Calculated properties

r2SCAN+rVV10 gives Hg$_{2}$BiI$_{2}$ in P2$_{1}$/c, monoclinic a shear modulus μ of 6 GPa and an E of 16 GPa.
r2SCAN+rVV10 gives La$_{2}$CaSe$_{4}$ in I-42d, tetragonal a shear modulus μ of 33 GPa and an E of 85 GPa.
r2SCAN predicts that Be$_{4}$Pt$_{5}$Mg in P4/mmm, tetragonal has a shear modulus μ of 99 GPa and an E of 255 GPa.
r2SCAN+rVV10 predicts that IrZr$_{3}$N in Cmcm, orthorhombic has a shear modulus μ of 84 GPa and an E of 218 GPa.
r2SCAN gives CuLaTe$_{2}$ in P3m1, trigonal a shear modulus μ of 24 GPa and an E of 61 GPa.
r2SCAN+U gives CuMnO2 in C2/m a shear modulus μ of 44 GPa and an E of 117 GPa.
r2SCAN+rVV10 predicts that SnSbTe$_{3}$ in P2$_{1}$/m, monoclinic has a shear modulus μ of 11 GPa and an E of 30 GPa.
r2SCAN+rVV10 predicts that orthorhombic NiGe in Pnma, orthorhombic has a shear modulus μ of 73 GPa and an E of 190 GPa.
r2SCAN predicts that CoLaPO in P4/nmm, tetragonal has a shear modulus μ of 58 GPa and an E of 148 GPa.
r2SCAN predicts that SmZnAsO in P4/nmm has a shear modulus μ of 41 GPa and an E of 106 GPa.
r2SCAN predicts that inverse spinel SnZn$_{2}$O$_{4}$ in P4$_{1}$22, tetragonal has a shear modulus μ of 65 GPa and an E of 172 GPa.
r2SCAN predicts that CdAg$_{6}$Mg in Pmm2, orthorhombic has a shear modulus μ of 27.4 GPa and an E of 74.9 GPa.
r2SCAN predicts that Hf$_{3}$SiN in Cmcm, orthorhombic has a shear modulus μ of 111 GPa and an E of 277 GPa.
r2SCAN gives bcc Ta a shear modulus μ of 67 GPa and an E of 181 GPa. In experiments on it, the shear modulus is 68.7 GPa (bcc) and the Young's modulus is 185 GPa (bcc).
r2SCAN+rVV10 predicts that ZnMnTe2 in P-4m2 has a shear modulus μ of 17 GPa and an E of 46 GPa.
r2SCAN gives Sc8RuAg2 in C2/m a shear modulus μ of 36 GPa and an E of 94 GPa.